First-principles data

Crystal & Symmetry & Case & Functional & Remark & Result \\
\hline
quartz (silicon dioxide) & #154 & $\mathrm{Hf_{Si}}$-$\mathrm{B_{Si}}$ complex, charge -1, atom: O with 1 B at 1.46 Å and 1 Hf at 1.89 Å, 1.5 Å from the defect & r2SCAN & - & ground-state q$_{Bader}$(O) -1.38 e; O Bader charge variation ΔQ with respect to the perfect lattice 0.24 e \\
aminated monoclinic HfO2(001), with 3.8 bridging NH2 and 3.8 bridging OH per nm² & - & O atom (in ClMoO2; bonded to Mo) of the adsorbed product of the step N-H* + MoO2Cl2 → N-MoO2Cl* + HCl, coverage 0.95 per nm² & r2SCAN on r2SCAN+rVV10 geometries & the surface is metastable, as it has a lower form; the product may have lower forms & Bader atomic charge q(O) in the electronic ground state -0.78 e; Bader atomic charge q(O) in the core-hole final state, hole charge counted -0.51 e; increase in the adsorbate's Bader electron population with the core hole (an overestimate of the charge transfer) 0.45 \\